Nb4CN3 in P-3m1; PBEsol; lattice parameter a: 3.062 angstrom; unit cell dimension c: 10.64 angstrom; density: 8.182 g/cm3; average nearest-neighbor distance: 2.181 angstrom
TaMnSi in P-62m; PBE; density of states N(E) averaged over approximately EF ± 0.2 eV: 0.569 states/eV per atom; electron spin polarization in an energy window around EF: 41.68 %; largest atomic spin magnetic moment: 0.645 μ_B
anatase-type zirconia; PBE; density: 4.674 g/cm3; average nearest-neighbor distance: 2.084 angstrom; lattice parameter a: 4.032 angstrom; unit cell dimension c: 10.77 angstrom; shortest Zr nearest-neighbor distance: 2.084 angstrom [measured: ZrO2 (phase not stated): density 5.68 g/cm³ (powder, 298 K)]
Ru2Co2CuAl3 in P2/m, +3% biaxial strain in the (001) plane; PBE; lattice parameter a: 5.996 angstrom; lattice parameter b: 3.042 angstrom; unit cell dimension c: 6.391 angstrom; density: 7.464 g/cm3; average nearest-neighbor distance: 2.535 angstrom; smallest first-neighbour distance of cobalt: 2.517 angstrom
WTaO4 in I-4m2, at 12 GPa, started as F222; r²SCAN (remark: doubtful: it includes the strain energy of another functional's geometry); ΔH relative to I-4m2: 0.020 meV per atom
Au3AgCuIn in P-6m2, at 2.5 GPa; PBE; density of states N(E) averaged over approximately EF ± 0.2 eV: 0.293 states/eV per atom
K2PbSnICl5 in Pmmm; PBE; enthalpy of formation: -1.3 eV/atom
HgZnSTe in R3m, +1.5% uniaxial strain along [11-20], other dimensions held; Stillinger-Weber (force field); elastic strain energy: 1.940 meV per atom; stress along the uniaxial loading direction (positive for tension): 1.537 GPa